First-principles data

DFT (PBE) gives ordered PtSi0.25Ge0.75 (Pm) (under biaxial strain of -0.5% in the (100) plane) a density of states within about 0.2 eV of the Fermi level of 0.236 states/eV per atom.
DFT (PBEsol) gives V2InC (P63/mmc) (+3% uniaxial strain along [1-100]) a volume of 13.2 Å³/atom.
SevenNet-0 (machine-learned potential) predicts that EuFe2PAs (I4mm) has a volume of 16.2 Å³/atom.
DFT (PBEsol) gives a two-dimensional crystal of ordered W0.5Mo0.5Se2 (uniaxial strain of +1.5% in the sheet plane, transverse to the shortest primitive vector) (remark: without LO-TO splitting) a highest zone-center phonon frequency of 341 cm-1.
SCAN gives WVN2 (P-6m2) (remark: doubtful: it includes the strain energy of another functional's geometry) a formation energy of -0.81 eV/atom.
DFT (PBEsol) gives MnMgSeTe (Pmm2) a net magnetic moment of 0.00 μB/atom.
DFT (PBE) gives ordered AlP0.6As0.4 (I-4m2) a density of 2.865 g/cm³, a mean distance to the nearest neighbour of 2.411 Å, a lattice constant a of 3.958 Å, a lattice constant c of 27.95 Å and a mean distance from the Al site to its 4 nearest neighbours of 2.423 Å.
PET-MAD-S 1.6 (machine-learned potential) predicts that HfSiC2 (Cm) (under biaxial strain of -2% in the (001) plane) has a volume of 11.6 Å³/atom.
DFT (PBEsol) predicts that ScBaO2I (Cmcm) has a lowest optical phonon at the zone centre (negative if imaginary) of 36.31 cm⁻¹.
DFT (PBEsol) gives InGa2N3 (P3m1) (-2% biaxial strain in the (0001) plane) an energy relative to the unstrained cell of 11.88 meV/atom and a mean in-plane stress, positive in tension of -7.235 GPa.
PBE+D3(BJ) predicts that ZrPtS4 (C2/m) (-1.5% biaxial strain in the (100) plane) has a volume of 19.7 Å³/atom.
DFT (PBEsol) predicts that CoFe4 (R-3m) (under biaxial strain of -2.4% in the (0001) plane) (remark: doubtful) has a lattice constant a of 2.347 Å, a lattice constant c of 29.80 Å, a density of 9.892 g/cm³, a mean distance to the nearest neighbour of 2.347 Å, a shortest distance from Fe to its first shell of neighbours of 2.347 Å and a longest distance from Fe to its first shell of neighbours of 2.419 Å.
PBE0 predicts that ordered In0.6Ga0.4P0.4As0.6 (R3m) (3 GPa) has a theoretical band gap of 1.51 eV.
DFT (PBEsol) gives Al2CuB6 (C2/m) (under biaxial strain of -2.4% in the (001) plane) a volume of 8.2 Å³/atom.
CHGNet 0.3.0 (machine-learned potential) gives BiFeLa2O6 (R-3) (remark: not the ground state) an elastic constant C11 of 172.1 GPa, an elastic constant C12 of 94.90 GPa, an elastic constant C13 of 54.00 GPa, an elastic constant C33 of 131.9 GPa and an elastic constant C44 of 2.13 GPa.
DFT (r2SCAN) gives Ti6Hf2CN3 (C2/m) (-4.5% uniaxial deformation along [100]) a volume of 13.1 Å³/atom.
DFT (PBE) gives RuV2B2 (P4/mnc) a formation energy of -0.62 eV/atom.
DFT (PBEsol) predicts that Ni2Co4FeMn (P3m1) (under biaxial strain of -2% in the (0001) plane) has a strain normal to the (0001) plane of 1.139 %.
HSE06@PBE predicts that BeLiAs (P63/mmc) has a theoretical smallest direct gap of 2.518 eV.
DFT (PBEsol) gives zinc-blende InAs (F-43m) (-3% biaxial strain in the (001) plane, other dimensions held) an energy relative to the unstrained cell of 20.93 meV/atom and a mean in-plane stress, positive in tension of -4.249 GPa.
PET-OMat-S (machine-learned potential) predicts that TiMo2N3 (P-3m1) (+4.5% shear strain between [0001] and [11-20]) has an energy relative to the unstrained cell of 14.71 meV/atom and a shear stress of 10.43 GPa.
MACE-MPA-0 (machine-learned potential) gives YIn2GaP4 (Pmm2) a formation energy of -0.32 eV/atom.
DFT (PBE) predicts that ordered Li0.5Na0.5Cl0.5Br0.5 (R3m) ((0001) in-plane biaxial strain of +3%, no out-of-plane cell relaxation) has an energy relative to the unstrained cell of 6.601 meV/atom and a mean in-plane stress, positive in tension of 1.492 GPa.
hybrid DFT (HSE06) predicts that InKOS (Pmm2) has a theoretical band gap of 1.23 eV.
HSEsol gives AlBN2 (P3m1) (-3% uniaxial deformation along [11-20]) a theoretical band gap of 5.12 eV.
EAM (force field) predicts that ordered W0.625Mo0.375 (P2) has a bulk modulus of 298 GPa.
DFT (PBE) gives Ga2NP (P3m1) an elastic Debye temperature of 442.9 K.
PBE+D3 gives α-quartz silica (P3221) (-3.6% [0001] uniaxial strain, lateral dimensions fixed) an energy relative to the unstrained cell of 6.066 meV/atom and a uniaxial stress, positive in tension of -4.516 GPa.
DFT (LDA) gives Ni4MgS8 (R-3m) (remark: doubtful) a density of states within about 0.4 eV of the Fermi level of 0.506 states/eV per atom.
PW91 predicts that ordered GeS0.5Se0.5 (P21/m) has a hole mass (harmonic mean over directions) of 0.475 m_e.
DFT (LDA) predicts that GeSiO4 (C2) (+0.8% biaxial strain in the (001) plane) (remark: doubtful) has a hole mass (harmonic mean over directions) of 3.131 m_e.
DFT (PBE) gives GaAuSe2 (P3m1) (remark: doubtful) a density of 6.609 g/cm³.